First-principles data

Task: estimate the PBEsol result for the (101) surface plane of Mo$_5$W$_2$ (I4/mmm) (d$_{slab}$ = 9.3 Å) (remark: doubtful).
Answer: DOS within ~0.2 eV of E$_F$ 0.818 states/eV per atom

Q: What does PBEsol give for the (100) surface plane of B$_4$Sc (P4/mbm) (d$_{slab}$ = 13.8 Å)?
A: The DOS within ~0.2 eV of E$_F$ is 0.191 states/eV per atom.